Q: What does r2SCAN+rVV10 with HSE06 band edges give for a Ba monovacancy in Ba2BiInS5 (Cmc2_1, no. 36) (site at 0 0.13 0.37, multiplicity 4, Wyckoff letter a) (remark: further charges may be stable)?
A: The transition level (+2/−2) above E_v is 0.68 eV and the transition level (+2/−2) below E_c is 1.60 eV.

Task: estimate the PBE0 result for W on Hf's site next to Y on Zr's site in HfZrO4 (Pc) (an ordered alloy) (remark: some electrons of W_Hf–Y_Zr(-5) may be the host's own; some electrons of W_Hf–Y_Zr(-7) may be the host's own; W_Hf–Y_Zr(-7) may not be converged).
Answer: transition level (−5/−7) above E_v 5.96 eV

Task: estimate the r2SCAN+rVV10 with HSE06 band edges result for interstitial Te in Sc2TeSe2 (Immm).
Answer: acceptor level (0/−1) above E_v 1.17 eV, acceptor level (0/−1) below E_c 0.17 eV, double acceptor level (−1/−2) above E_v 1.32 eV and double acceptor level (−1/−2) below E_c 0.02 eV

Task: estimate the r2SCAN with HSE06 band edges result for a native N interstitial in CdCN2 (cadmium cyanamide) (R-3m, no. 166).
Answer: triple acceptor level (−2/−3) above E_v 2.51 eV and triple acceptor level (−2/−3) below E_c 1.12 eV

Q: What does DD-RSH-CAM give for a C dopant on a Bi site in Sr4BiI5 (C2/m, no. 12) (remark: further charges may be stable)?
A: The acceptor level (0/−1) above E_v is 1.14 eV and the acceptor level (0/−1) below E_c is 1.56 eV.

Q: What does r2SCAN meta-GGA give for a complex of B at a substitutional site and N at a substitutional site in germanium-I?
A: The acceptor level (0/−1) above E_v is 0.35 eV, the transition level (−1/−3) above E_v is 0.43 eV and the transition level (−3/−4) above E_v is 0.58 eV.

Q: What does DD-RSH-CAM give for As vacancy in MgSiAsP (I212121)?
A: The acceptor level (0/−1) above E_v is 1.32 eV and the acceptor level (0/−1) below E_c is 0.71 eV.

Task: estimate the r2SCAN meta-GGA result for a complex of a C dopant on an Al site and an interstitial H atom in alpha-alumina (R-3c, no. 167) (remark: C_Al–H_i(-4) can rearrange into a lower defect; some electrons of C_Al–H_i(-4) may be the host's own; C_Al–H_i(-4) may not be converged; the host may rearrange around C_Al–H_i(-3)).
Answer: transition level (−3/−4) above E_v 6.72 eV

Task: estimate the r2SCAN with HSE06 band edges result for a Cl dopant on an O site in K3(SeO4)F (I4/mcm, no. 140).
Answer: donor level (+1/0) above E_v 2.77 eV, donor level (+1/0) below E_c 3.44 eV, acceptor level (0/−1) above E_v 3.41 eV and acceptor level (0/−1) below E_c 2.80 eV

Q: What does r2SCAN with HSE06 band edges give for a Li dopant on a Ca site in CaCuN (P4_2/mmc, no. 131)?
A: The acceptor level (0/−1) above E_v is 0.08 eV and the acceptor level (0/−1) below E_c is 1.31 eV.

Task: estimate the r2SCAN with HSE06 band edges result for an Al dopant on a Zn site in ordered Hg0.5Zn0.5S (Pmn2_1, no. 31).
Answer: donor level (+1/0) above E_v 1.48 eV and donor level (+1/0) below E_c 0.01 eV

Task: estimate the HSE06 hybrid DFT result for a Te dopant on an As site in Ca4As3 (Pbam, no. 55) (4g (0.14, 0.86, 0)) (remark: further charges may be stable).
Answer: donor level (+1/0) above E_v 1.04 eV and donor level (+1/0) below E_c 0.08 eV